First-principles data

When a Ga atom (bonded to 4 O; 3.73 Å from the defect) (the higher in coupling of 2 such) at an O vacancy holding one H (charge -1; as H on metal; the missing O was bonded to 3 Ga; nearest metals Ga at 1.6 Å, Ga at 1.7 Å, Ga at 2.2 Å, Zn at 3.3 Å and Ga at 3.5 Å) in non-crystalline Ga-Zn oxide of metal composition Ga:Zn = 2:1 is calculated with LAK on r²SCAN geometries (remark: such values missed their lab check; a learned potential made the glass; metals trap two of the electrons), the quadrupole interaction constant C_Q of the ⁷¹Ga nucleus is 26.9 MHz.
When a Ga atom (bonded to 4 O; 2.50 Å from the defect) at interstitial H (charge +1; as a hydroxyl; nearest metals Ga at 2.3 Å, Ga at 2.3 Å, Ga at 2.5 Å, Ga at 3.3 Å and Ga at 3.3 Å) in non-crystalline Ga-Zn oxide of metal composition Ga:Zn = 5:1 is calculated with r2SCAN meta-GGA (remark: such values missed their lab check; a learned potential made the glass), the quadrupole interaction constant C_Q of the ⁷¹Ga nucleus is 16.8 MHz and the asymmetry η_Q of the quadrupole coupling tensor is 0.70.
We ran LAK on r²SCAN geometries on a Ga atom (bonded to 4 O; 3.77 Å from the defect) at an O vacancy holding two H (charge 0; as two H on metals; the missing O was bonded to 1 Ga and 3 Zn; nearest metals Ga at 1.6 Å, Zn at 2.1 Å, Zn at 2.2 Å, Zn at 3.0 Å and Zn at 3.5 Å) in non-crystalline Ga-Zn oxide of metal composition Ga:Zn = 1:5 (remark: such values missed their lab check; a learned potential made the glass; includes a lasting rearrangement of the glass) and found that its quadrupole interaction constant C_Q of the ⁷¹Ga nucleus is 16.1 MHz.
We ran HSE06 on r²SCAN geometries on a Ga atom (bonded to 5 O at 1.86 to 2.08 Å) (the higher in coupling of 2 such) in non-crystalline In-Ga oxide of metal composition In:Ga = 2:1 (defect-free, quenched sample 4) (remark: such values missed their lab check; a learned potential made the glass) and found that its quadrupole interaction constant C_Q of the ⁷¹Ga nucleus is -24.8 MHz.
When a Ga atom (neighbours O at 1.77, 1.84, 1.89 and 1.93 Å; nearest metal Ga at 3.11 Å; 2.41 Å from the defect) at interstitial H (charge +1; as a hydroxyl; nearest metals Ga at 2.4 Å, Ga at 2.5 Å, Ga at 2.7 Å, Ga at 3.0 Å and Ga at 3.5 Å) in Ga2O3 in the amorphous phase is calculated with r2SCAN meta-GGA (remark: such values missed their lab check; a learned potential made the glass; includes a lasting rearrangement of the glass), the quadrupole interaction constant C_Q of the ⁷¹Ga nucleus is -23.9 MHz and the asymmetry η_Q of the quadrupole coupling tensor is 0.77.
We ran r2SCAN meta-GGA on a Ga atom (bonded to 4 O; 3.67 Å from the defect) at an O vacancy (charge +2; the missing O was bonded to 3 Zn; nearest metals Zn at 1.8 Å, Zn at 1.9 Å, Ga at 3.0 Å, Ga at 3.1 Å and Ga at 3.2 Å) in non-crystalline Ga-Zn oxide of metal composition Ga:Zn = 1:2 (remark: such values missed their lab check; a learned potential made the glass; includes a lasting rearrangement of the glass; the sign means little, as η is near 1) and found that its quadrupole interaction constant C_Q of the ⁷¹Ga nucleus is -20.1 MHz and its asymmetry η_Q of the quadrupole coupling tensor is 0.98.
We ran HSE06 on r²SCAN geometries on a Ga atom (bonded to 4 O; 3.05 Å from the defect) at interstitial H (charge -1; as a hydroxyl; nearest metals Ga at 2.4 Å, In at 2.5 Å, In at 2.6 Å, Ga at 3.1 Å and In at 3.2 Å) in non-crystalline In-Ga oxide of metal composition In:Ga = 1:1 (remark: such values missed their lab check; a learned potential made the glass; metals trap two of the electrons, and in HSE06 such forms are almost never as stable as charge +1; includes a lasting rearrangement of the glass) and found that its quadrupole interaction constant C_Q of the ⁷¹Ga nucleus is 20.1 MHz.
We ran LAK on r²SCAN geometries on a Ga atom (bonded to 4 O; 3.96 Å from the defect) at an O vacancy with one H 4.1 Å away (charge +1; as H on metal; the missing O was bonded to 3 Ga; the metals nearest to the vacant site are Ga at 2.2 Å, Ga at 2.6 Å, Ga at 2.9 Å, Ga at 3.1 Å and Ga at 3.1 Å) in non-crystalline In-Ga oxide of metal composition In:Ga = 1:5 (remark: such values missed their lab check; a learned potential made the glass) and found that its quadrupole interaction constant C_Q of the ⁷¹Ga nucleus is -18.3 MHz.
We ran HSE06 on r²SCAN geometries on a Ga atom (bonded to 4 O; 3.94 Å from the defect) at an O vacancy with one H 2.3 Å away (charge -1; as H on metal; the missing O was bonded to 3 In and 1 Ga; the metals nearest to the vacant site are In at 1.9 Å, In at 1.9 Å, Ga at 2.1 Å, In at 2.6 Å and Ga at 3.6 Å) in InGaZnO4 in the amorphous phase (remark: such values missed their lab check; a learned potential made the glass; it may ionize in a larger cell; metals trap two of the electrons, and in HSE06 such forms are almost never as stable as charge +1) and found that its quadrupole interaction constant C_Q of the ⁷¹Ga nucleus is -16.5 MHz.
When a Ga atom (bonded to 5 O; to 4 O without the defect; 3.80 Å from the defect) at interstitial H (charge -1; as H on metal; nearest metals Zn at 1.8 Å, In at 1.9 Å, Ga at 2.9 Å, Zn at 2.9 Å and In at 3.1 Å) in a-In–Ga–Zn–O with cation ratio In:Ga:Zn = 1:4:1 is calculated with HSE06 on r²SCAN geometries (remark: such values missed their lab check; a learned potential made the glass; usually not the lowest form at this charge), the quadrupole interaction constant C_Q of the ⁷¹Ga nucleus is 22.0 MHz.
We ran HSE06 on r²SCAN geometries on a Ga atom (bonded to 4 O; 3.97 Å from the defect) at interstitial H (charge -1; as a hydroxyl; nearest metals Zn at 2.2 Å, Ga at 2.5 Å, Zn at 2.5 Å, Zn at 2.7 Å and Ga at 3.0 Å) in non-crystalline Ga-Zn oxide of metal composition Ga:Zn = 1:1 (remark: such values missed their lab check; a learned potential made the glass; metals trap two of the electrons; the sign means little, as η is near 1) and found that its quadrupole interaction constant C_Q of the ⁷¹Ga nucleus is -17.4 MHz.
When a Ga atom (bonded to 4 O at 1.77 to 1.92 Å) in a-In–Ga–Zn–O with cation ratio In:Ga:Zn = 2:3:1 (defect-free, quenched sample 7) is calculated with r2SCAN meta-GGA (remark: such values missed their lab check; a learned potential made the glass), the quadrupole interaction constant C_Q of the ⁷¹Ga nucleus is -26.3 MHz and the asymmetry η_Q of the quadrupole coupling tensor is 0.64.
When a Ga atom (bonded to 5 O at 1.83 to 2.28 Å) in non-crystalline In-Ga oxide of metal composition In:Ga = 1:2 (defect-free, quenched sample 6) is calculated with r2SCAN meta-GGA (remark: such values missed their lab check; a learned potential made the glass), the quadrupole interaction constant C_Q of the ⁷¹Ga nucleus is 16.0 MHz and the asymmetry η_Q of the quadrupole coupling tensor is 0.73.
We ran HSE06 on r²SCAN geometries on a Ga atom (bonded to 4 O; 3.60 Å from the defect) at an O vacancy (charge +2; the missing O was bonded to 2 In and 2 Zn; nearest metals Zn at 2.2 Å, Zn at 2.2 Å, Ga at 2.7 Å, In at 2.8 Å and In at 2.9 Å) in amorphous In-Ga-Zn oxide (In:Ga:Zn = 1:1:4) (remark: such values missed their lab check; a learned potential made the glass) and found that its quadrupole interaction constant C_Q of the ⁷¹Ga nucleus is -29.5 MHz.
When a Ga atom (bonded to 4 O; 3.72 Å from the defect) at interstitial H (charge -1; as H on metal; nearest metals In at 1.8 Å, In at 2.2 Å, Zn at 2.8 Å, In at 3.2 Å and Ga at 3.4 Å) in a-In–Ga–Zn–O with cation ratio In:Ga:Zn = 3:2:1 is calculated with LAK on r²SCAN geometries (remark: such values missed their lab check; a learned potential made the glass; usually not the lowest form at this charge), the quadrupole interaction constant C_Q of the ⁷¹Ga nucleus is 14.0 MHz.
We ran r2SCAN meta-GGA on a Ga atom (bonded to 4 O; to 5 O without the defect; 2.41 Å from the defect) at an O vacancy (charge +2; the missing O was bonded to 2 In and 2 Ga; nearest metals Ga at 2.3 Å, In at 2.3 Å, Ga at 2.4 Å, In at 2.6 Å and Ga at 3.4 Å) in non-crystalline In-Ga oxide of metal composition In:Ga = 3:1 (remark: such values missed their lab check; a learned potential made the glass; includes a lasting rearrangement of the glass) and found that its quadrupole interaction constant C_Q of the ⁷¹Ga nucleus is 17.1 MHz and its asymmetry η_Q of the quadrupole coupling tensor is 0.37.
We ran LAK on r²SCAN geometries on a Ga atom (bonded to 4 O; 3.58 Å from the defect) at interstitial H (charge -1; as H on metal; nearest metals Zn at 1.7 Å, Ga at 1.7 Å, Zn at 2.6 Å, Ga at 3.2 Å and In at 3.3 Å) in amorphous In-Ga-Zn oxide (In:Ga:Zn = 1:1:2) (remark: such values missed their lab check; a learned potential made the glass; usually not the lowest form at this charge; includes a lasting rearrangement of the glass; the sign means little, as η is near 1) and found that its quadrupole interaction constant C_Q of the ⁷¹Ga nucleus is 16.0 MHz.
When a Ga atom (bonded to 4 O; 2.53 Å from the defect) at an O vacancy holding two H (charge 0; as two H on metals; the missing O was bonded to 1 Ga and 3 Zn; nearest metals Zn at 1.9 Å, Zn at 2.0 Å, Zn at 2.5 Å, Ga at 3.2 Å and Zn at 3.3 Å) in a-In–Ga–Zn–O with cation ratio In:Ga:Zn = 2:1:3 is calculated with LAK on r²SCAN geometries (remark: such values missed their lab check; a learned potential made the glass; the sign means little, as η is near 1), the quadrupole interaction constant C_Q of the ⁷¹Ga nucleus is 22.8 MHz.